formula  symmetry  case  method  remark  result  experiment
PtAl7  Fm-3m  -  PBEsol  doubtful  density of electronic states g(E) within roughly 0.2 eV on either side of the Fermi level 0.424 states/eV per atom  -
L10 IrTa  -  under uniaxial strain of +0.5% in the [100] direction  LDA  -  density of electronic states g(E) within roughly 0.2 eV on either side of the Fermi level 0.710 states/eV per atom; average Fermi velocity 6.588 10⁵ m/s; E_strain 0.463 meV atom⁻¹; uniaxial normal stress (compression negative) 1.933 GPa  -
Ge₃Si₁₁  I4̄m2, no. 119  with the lattice vectors of Sn₃Si₁₁  evGW0@PBEsol  -  calculated smallest direct gap 1.099 eV  -
manganese cobalt germanide (Mn₃Co₄Ge)  I4/mmm, no. 139  +0.8% (100) biaxial strain  PET-OMat-S (machine-learned potential)  -  E_strain 1.755 meV atom⁻¹; mean in-plane normal stress in the tension-positive convention 2.992 GPa  -
potassium lithium sulfide (KLiS)  P6̄m2, no. 187  -  PBEsol  -  lowest Γ-point phonon frequency excluding acoustic modes (imaginary reported as negative) 129.9 cm-1; mean high-frequency relative permittivity 3.639; average κL at 300 K 3.519 W m⁻¹ K⁻¹; in-plane (⊥ c) lattice thermal conductivity at 300 K 4.010 W m⁻¹ K⁻¹; κL along the c axis at 300 K 2.536 W m⁻¹ K⁻¹; average lattice thermal conductivity of the isotopically pure crystal at 300 K 3.584 W m⁻¹ K⁻¹  -
AlGa₄P₄Sb  R3m, no. 160  -  r2SCAN  -  lowest Γ-point phonon frequency excluding acoustic modes (imaginary reported as negative) 45.34 cm-1; average κL at 300 K 29.45 W m⁻¹ K⁻¹; in-plane (⊥ c) lattice thermal conductivity at 300 K 36.93 W m⁻¹ K⁻¹; average lattice thermal conductivity of the isotopically pure crystal at 300 K 30.58 W m⁻¹ K⁻¹  -
ordered Ge₀.₂₅Si₀.₇₅  P2/m, no. 10  -  PBEsol  -  volume 20.7 A^3/atom  -
intermetallic LaZn₄Ag₂  I4/mmm, no. 139  -  PET-OMAD-S (machine-learned potential)  -  elastic constant C44 14.97 GPa; Poisson's ratio νH in the Hill approximation 0.343; longitudinal acoustic velocity (polycrystalline average) 3.826 km s⁻¹; vt (polycrystal) 1.871 km s⁻¹; ΘD (elastic) 241.0 K  -
tungsten monoboride  Cmcm, no. 63  with the lattice vectors of CrB  r2SCAN  -  calculated electronic band gap 0.00 eV  unstrained WB (I41/amd): band gap 0 eV (a metal, no gap)
intermetallic NbPtAl₂  P4/mmm, no. 123  under uniaxial strain of +1.5% in the [001] direction  optB88-vdW  doubtful  E_strain 0.635 meV atom⁻¹  -
Ba₂ClGaO₃  P4/nmm, no. 129  with the lattice vectors of Ba₂InO₃Cl  HSE06  -  calculated smallest direct gap 3.062 eV  -
TiNiGe  P-6m2  on the lattice of TiIrGe  HSE06  doubtful  maximum site-projected spin moment 0.504 μB  -
intermetallic Y₄AgIn  P4/mmm, no. 123  -  rSCAN  -  density of electronic states g(E) within roughly 0.2 eV on either side of the Fermi level 1.250 states/eV per atom  -
TaTiC2  P-6m2  -  PET-MAD-S 1.6 (machine-learned potential)  -  E_form -0.14 eV/atom  -
Hf₂S₂Se₄Zr  C2/m, no. 12  -  HSE03  -  calculated electronic band gap 1.12 eV  -
intermetallic HfTaInAl  P4mm, no. 99  -  TM  -  volume 18.6 A^3/atom  -